Calculated properties

At the binary-encounter-Bethe (BEB) theory on Hartree-Fock orbitals with an ωB97M-V threshold level, gaseous InMe(AsH3) (name: (arsine)(methyl)indium) (remark: not checked against measurements) shows a total electron-impact ionization cross section at 50 eV of 12.9 Å², a total electron-impact ionization cross section at 70 eV of 13.0 Å², a total electron-impact ionization cross section at 100 eV of 12.3 Å², a total electron-impact ionization cross section at 200 eV of 9.45 Å², a total electron-impact ionization cross section at 500 eV of 5.50 Å² and a total electron-impact ionization cross section at 1000 eV of 3.34 Å².